{"formula": "bare Cu2O(111)", "case": "C atom (in C2F3O2; bonded to 3 F and C) of reacted CF3COOH (split into C2F3O2 (on Cu) and H (on O)), coverage 0.81 per nm²", "xc": "r2SCAN+rVV10", "remark": "another termination may be more stable; the surface is metastable, as it has a lower form; includes a rearrangement of the slab; other products may be lower", "minimum C–F bond length [Å]": 1.33, "distance from C to its farthest bonded F neighbor [Å]": 1.34, "bond length d(C-C) [Å]": 1.55, "height h above the top non-H atom of the adsorbate-free slab [Å]": 3.5}
{"formula": "bare monoclinic HfO2(-111)", "case": "C atom (bonded to 2 F and C, and to Hf of the surface) of intact adsorbed hexafluorobutadiene, coverage 0.76 per nm²", "xc": "r2SCAN+rVV10", "remark": "at best metastable, as a reacted form is lower", "minimum C–F bond length [Å]": 1.37, "distance from C to its farthest bonded F neighbor [Å]": 1.46, "bond length d(C-C) [Å]": 1.49, "adsorbate–surface C–Hf bond length [Å]": 2.39, "height h above the top non-H atom of the adsorbate-free slab [Å]": 0.9}
{"formula": "clean W(110)", "case": "C atom (bonded to 2 F and C, and to W of the surface; one of 2 alike) of intact adsorbed hexafluorobutadiene, coverage 0.88 × 10¹⁴ cm⁻²", "xc": "r2SCAN+rVV10", "remark": "at best metastable, as a reacted form is lower", "minimum C–F bond length [Å]": 1.35, "distance from C to its farthest bonded F neighbor [Å]": 1.49, "bond length d(C-C) [Å]": 1.51, "adsorbate–surface C–W bond length [Å]": 2.19, "height h above the top non-H atom of the adsorbate-free slab [Å]": 2.1}
{"formula": "Si(100)-(2×1), with one NH2 and one H on each dimer, and every NH2 on the same side of the row", "case": "C atom (in C5H2F6O2; bonded to 3 F and C; one of 2 alike) of reacted hexafluoroacetylacetone (enol) (inserted into a surface Si-Si bond), coverage 0.85 per nm²", "xc": "r2SCAN+rVV10", "remark": "other products may be lower", "minimum C–F bond length [Å]": 1.34, "distance from C to its farthest bonded F neighbor [Å]": 1.35, "bond length d(C-C) [Å]": 1.51, "height h above the top non-H atom of the adsorbate-free slab [Å]": 2.4}